Crystal & Symmetry & Functional & Result \\
\hline
Au1 In1 O1 Y4 & Cmcm & r²SCAN & interband contribution to ε2 at 0.5 eV 13; interband contribution to ε2 at 0.75 eV 33; interband contribution to ε2 at 1 eV 34; interband contribution to ε2 at 1.25 eV 28; interband contribution to ε2 at 1.5 eV 28; interband contribution to ε2 at 2 eV 18 \\
Ga2 Mg1 Sr1 & Pnma & r²SCAN & interband contribution to ε2 at 0.5 eV 55; interband contribution to ε2 at 0.75 eV 35; interband contribution to ε2 at 1 eV 25; interband contribution to ε2 at 1.25 eV 19; interband contribution to ε2 at 1.5 eV 17; interband contribution to ε2 at 2 eV 16 \\
Y3Mg2Ag3 & Immm & r²SCAN & interband contribution to ε2 at 0.5 eV 83; interband contribution to ε2 at 0.75 eV 44; interband contribution to ε2 at 1 eV 25; interband contribution to ε2 at 1.25 eV 20; interband contribution to ε2 at 1.5 eV 17; interband contribution to ε2 at 2 eV 13 \\
Bi1 Cu1 Sb1 Sr1 & P4/nmm & r²SCAN+rVV10 & interband contribution to ε2 at 0.5 eV 55; interband contribution to ε2 at 0.75 eV 23; interband contribution to ε2 at 1 eV 9.4; interband contribution to ε2 at 1.25 eV 3.4; interband contribution to ε2 at 1.5 eV 1.9; interband contribution to ε2 at 2 eV 3.6 \\
β-Nb2N & P-31m & r²SCAN & interband contribution to ε2 at 3 eV 20; interband contribution to ε2 at 5 eV 9.2 \\
As3 Ir1 Ni4 Y2 & P-4m2 & r²SCAN & interband contribution to ε2 at 3 eV 11; interband contribution to ε2 at 5 eV 8.4 \\
Au1 Hf2 Pt9 & P4/mmm & r²SCAN & interband contribution to ε2 at 3 eV 16; interband contribution to ε2 at 5 eV 10 \\
LaRu2SiAs & I4mm & r²SCAN & interband contribution to ε2 at 3 eV 11; interband contribution to ε2 at 5 eV 10 \\
Sc6Te3Se2S & C2/m & r²SCAN & interband contribution to ε2 at 3 eV 6.3; interband contribution to ε2 at 5 eV 7.8 \\
Ag1 Al9 Sc2 & P4/mmm & r²SCAN & interband contribution to ε2 at 0.5 eV 68; interband contribution to ε2 at 0.75 eV 50; interband contribution to ε2 at 1 eV 42; interband contribution to ε2 at 1.25 eV 45; interband contribution to ε2 at 1.5 eV 54; interband contribution to ε2 at 2 eV 36 \\
Ca2 Ga3 Ir4 Sn1 & P-4m2 & r²SCAN & interband contribution to ε2 at 0.5 eV 54; interband contribution to ε2 at 0.75 eV 37; interband contribution to ε2 at 1 eV 31; interband contribution to ε2 at 1.25 eV 24; interband contribution to ε2 at 1.5 eV 28; interband contribution to ε2 at 2 eV 24 \\
La4 Pd3 Sn1 & Pmm2 & r²SCAN & interband contribution to ε2 at 0.5 eV 44; interband contribution to ε2 at 0.75 eV 37; interband contribution to ε2 at 1 eV 29; interband contribution to ε2 at 1.25 eV 25; interband contribution to ε2 at 1.5 eV 25; interband contribution to ε2 at 2 eV 15 \\
B2 RhGa & - & r²SCAN & interband contribution to ε2 at 0.5 eV 8.4; interband contribution to ε2 at 0.75 eV 16; interband contribution to ε2 at 1 eV 20; interband contribution to ε2 at 1.25 eV 19; interband contribution to ε2 at 1.5 eV 17; interband contribution to ε2 at 2 eV 13 \\
Au1 Hf2 Pt3 & P4mm & r²SCAN & interband contribution to ε2 at 3 eV 15; interband contribution to ε2 at 5 eV 17 \\
Au3 Mg1 Sr2 Zn4 & P-4m2 & r²SCAN & interband contribution to ε2 at 3 eV 4.7; interband contribution to ε2 at 5 eV 4.7 \\
P1 S1 Sc4 Te2 & P2/m & r²SCAN & interband contribution to ε2 at 0.5 eV 45; interband contribution to ε2 at 0.75 eV 15; interband contribution to ε2 at 1 eV 5.9; interband contribution to ε2 at 1.25 eV 5.8; interband contribution to ε2 at 1.5 eV 7.7; interband contribution to ε2 at 2 eV 11 \\
Ge3 Si1 Zr5 & P63/mcm & r²SCAN & interband contribution to ε2 at 0.5 eV 41; interband contribution to ε2 at 0.75 eV 28; interband contribution to ε2 at 1 eV 26; interband contribution to ε2 at 1.25 eV 21; interband contribution to ε2 at 1.5 eV 20; interband contribution to ε2 at 2 eV 22 \\
Cs1 Mo3 Se3 & P63/m & r²SCAN+rVV10 & interband contribution to ε2 at 0.5 eV 0.00; interband contribution to ε2 at 0.75 eV 0.00; interband contribution to ε2 at 1 eV 0.00; interband contribution to ε2 at 1.25 eV 0.05; interband contribution to ε2 at 1.5 eV 2.9; interband contribution to ε2 at 2 eV 2.4 \\
Bi1 In1 Pt1 & F-43m & r²SCAN & interband contribution to ε2 at 0.5 eV 31; interband contribution to ε2 at 0.75 eV 36; interband contribution to ε2 at 1 eV 34; interband contribution to ε2 at 1.25 eV 27; interband contribution to ε2 at 1.5 eV 21; interband contribution to ε2 at 2 eV 22 \\
Ga1 Ir3 La2 & R-3m & r²SCAN & interband contribution to ε2 at 0.5 eV 50; interband contribution to ε2 at 0.75 eV 42; interband contribution to ε2 at 1 eV 38; interband contribution to ε2 at 1.25 eV 32; interband contribution to ε2 at 1.5 eV 31; interband contribution to ε2 at 2 eV 21 \\
ZnSiAs2 (zinc silicon diarsenide) & R3m & r²SCAN & interband contribution to ε2 at 0.5 eV 6.3; interband contribution to ε2 at 0.75 eV 2.5; interband contribution to ε2 at 1 eV 4.4; interband contribution to ε2 at 1.25 eV 4.0; interband contribution to ε2 at 1.5 eV 3.1; interband contribution to ε2 at 2 eV 3.9 \\
Bi1 In6 Mg1 & C2/m & r²SCAN & interband contribution to ε2 at 3 eV 7.3; interband contribution to ε2 at 5 eV 2.3 \\
Co2 Ga3 Hf1 & P6/mmm & r²SCAN & interband contribution to ε2 at 0.5 eV 51; interband contribution to ε2 at 0.75 eV 36; interband contribution to ε2 at 1 eV 30; interband contribution to ε2 at 1.25 eV 30; interband contribution to ε2 at 1.5 eV 28; interband contribution to ε2 at 2 eV 17 \\
Zr2AlC MAX phase & P63/mmc & r²SCAN & interband contribution to ε2 at 0.5 eV 25; interband contribution to ε2 at 0.75 eV 22; interband contribution to ε2 at 1 eV 21; interband contribution to ε2 at 1.25 eV 19; interband contribution to ε2 at 1.5 eV 21; interband contribution to ε2 at 2 eV 14 \\